First-principles data

Task: estimate the rev-vdW-DF2 result for the band of the bend of OH bonded to Si (mixed with the motion of the slab's own bonds; the 3rd highest in wavenumber of 3 such; one mode per cell) at the reacting site before the step O-H* + O-MoOCl3* → (O)2MoOCl2* + HCl (earlier: MoOCl4 binds at O-H and loses Cl as HCl) on amorphous SiO$_{2}$ with 4.1 OH/nm² (A$_{cell}$ = 1.5 nm²) (remark: such values missed their lab check in r2SCAN+rVV10; one small patch, and a learned potential made the glass).
Answer: harmonic wavenumber 825 cm-1